Calculated properties

PBE+D3(BJ) predicts that NbPtSe4 in P2/m has a formation energy of -0.4 eV/atom. TPSS gives ringwoodite (Mg2SiO4) (remark: doubtful: it includes the strain energy of another functional's geometry) a formation energy of -2.9 eV/atom. Experiment gives it a formation enthalpy of -2133 kJ/mol (γ, 298 K). PBE+U predicts that CrMn2AsO7 in Cm has a formation energy of -1.9 eV/atom. PBEsol predicts that anatase HfO2 in I41/amd has a formation energy of -3.6 eV/atom. In the lab, HfO2 (phase not stated) shows a formation enthalpy of -271 kcal/mol (298 K). PET-OMat-S (machine-learned potential) predicts that ZnCo2Te4 in Fd-3m has a formation energy of -0.2 eV/atom. PET-OMat-S (machine-learned potential) predicts that TiTaAg2 in P2/m has a formation energy of 0.2 eV/atom. PET-MAD-S 1.6 (machine-learned potential) predicts that PbCdSSe in P3m1 has a formation energy of -0.6 eV/atom. WC predicts that LaScAl2O6 in P-3m1 (remark: doubtful: it includes the strain energy of another functional's geometry) has a formation energy of -3.2 eV/atom. PBE gives HfW5N6 in P-6m2 (remark: doubtful: it includes the strain energy of another functional's geometry) a formation energy of -0.1 eV/atom. PBE gives Fe4P in P-43m a formation energy of 0.5 eV/atom. PBEsol gives BaSrPbSnO6 in P3m1 (remark: doubtful: it includes the strain energy of another functional's geometry) a formation energy of -1.8 eV/atom. MS2 predicts that K3Sb in P63/mmc (remark: doubtful: it includes the strain energy of another functional's geometry) has a formation energy of -0.4 eV/atom. Experiment gives K3Sb (P63/mmc) a formation enthalpy of -188 kJ/mol (hexagonal DO18, 298 K). PBE+D3(BJ) gives Ta4S3Se5 in Pm a formation energy of -0.9 eV/atom. PET-OMat-S (machine-learned potential) gives AgInSSe in R3m a formation energy of -0.3 eV/atom. r2SCAN+D3(BJ)-ATM predicts that LiGePO5 in Pnma (remark: doubtful: it includes the strain energy of another functional's geometry) has a formation energy of -2.2 eV/atom. r2SCAN gives TaWCO in P3m1 (remark: doubtful: it includes the strain energy of another functional's geometry) a formation energy of -0.6 eV/atom.